{"formula": "TaCu2Al", "sg": "P4mm", "xc": "r2SCAN meta-GGA", "DOS within ~0.4 eV of E_F [states/eV per atom]": 0.356}
{"formula": "Ag2Cu3Al", "sg": "P2/m", "case": "(110) surface, 9.4 Å film", "xc": "SCAN+rVV10", "DOS within ~0.2 eV of E_F [states/eV per atom]": 0.325}
{"formula": "Ni7Zn3", "sg": "C2/m", "xc": "DFT-LDA", "calculated band gap [eV]": 0.00}
{"formula": "CrNi7", "sg": "P-6m2", "case": "point defect Ag(Ni) (site 1 of 3), on 1 of 21 sublattice sites", "xc": "HSE06 hybrid DFT", "remark": "doubtful", "net spin magnetisation per cell [Bohr magnetons]": 24.91}